- Cd1 Cs1 Cu1 Se2 (space group Cmme, #67): HSE bulk modulus 17 GPa
- LaPdAs (space group P63/mmc), Sb substituting for As, 1 in 8: r²SCAN substitution energy 0.57 eV
- AgInHfS3 (space group Cmcm), (110) surface, 10.5 Å film: MS0 ionization potential 5.29 eV
- Pt2 Ta1 (space group I4/mmm, #139), (001) surface plane, 16.8 Å thick: OFR2 (remark: doubtful: it includes the strain energy of another functional's geometry) surface energy 2.45 J/m2
- Hf1 Mo1 N2 (space group P-6m2, #187): GGA-PBEsol elastic Debye temperature 612.0 K
- N8 Ti3 Zr5 (space group P2/m, #10), neutral interstitial hydrogen (H_i), 32-atom supercell: MGGAC density of states within about 0.4 eV of the Fermi level 0.359 states/eV per atom
- Ca1 In4 Ir1 (space group Pmma, #51), (001) surface plane, 7.4 Å thick: GGA-PBEsol work function 3.53 eV
- Ta3WSe8 (space group Cm), neutral Se vacancy (site 4 of 8), 36-atom cell: r2SCAN+D3(BJ) density of states within about 0.4 eV of the Fermi level 0.314 states/eV per atom